First-principles data

| formula | space group | case | method | remark | result |
|---|---|---|---|---|---|
| amorphous InGaZnO4 | - | Zn atom (neighbours O at 1.90, 2.02, 2.03, 2.15 and 2.35 Å; nearest metal Zn at 2.72 Å; 3.85 Å from the defect) at interstitial H (charge 0; as H on metal; nearest metals Zn at 1.7 Å, Ga at 2.2 Å, Zn at 2.8 Å, Ga at 2.8 Å and Ga at 3.0 Å) | LAK on r2SCAN geometries | a learned potential made the glass; the isotropic part lacks core polarization; this form is never the stable one in HSE06 | isotropic part of the ⁶⁷Zn hyperfine interaction -6.9 MHz; smallest-magnitude principal value of the ⁶⁷Zn hyperfine tensor -6.1 MHz; ⁶⁷Zn hyperfine principal value (intermediate in magnitude) -6.7 MHz; ⁶⁷Zn HFC tensor principal value of greatest magnitude -8.0 MHz |
| Pt$_{3}$Ga | I4/mcm, tetragonal | r2SCAN structure | r2SCAN + Boltzmann transport with a constant relaxation time | this method missed its lab check on Hall coefficients for a constant mean free path; the lattice has imaginary phonons at 295 K in one or more functionals; the mean Hall coefficient's sign depends on the scattering that is assumed | ordinary Hall coefficient for B ∥ a and ω$_{cτ}$ ≪ 1 at 295 K (R$_{H}$ < 0 for electrons) 0.035 ×10⁻¹⁰ m³/C; R$_{H}$ (ordinary, B → 0, B ∥ c, T = 295 K, negative if electron-like) 1.19 ×10⁻¹⁰ m³/C; ordinary R$_{H}$ at 295 K (low-field limit, directional average, negative if electron-like) 0.420 ×10⁻¹⁰ m³/C |
| bilayer of WSSe (S-W-Se from the bottom) on MoSSe (S-Mo-Se from the bottom) sliding from AbA BaB to AbA CbC stacking | - | sites lettered from the bottom, anions in capitals, strained to a common lattice | DFT (LDA) | not checked against measurements; the LDA lacks long-range dispersion | binding energy between AbA BaB-stacked layers 13.21 meV/Å² |
| gaseous Ti(SH)2 | - | name: bis(sulfanyl)titanium | r2SCAN-D4//ωB97X-D3(BJ) | the singlet is spin-contaminated, so the true gap is probably about twice this | singlet–triplet electronic energy gap (E$_{S}$ − E$_{T}$) 0.43 eV |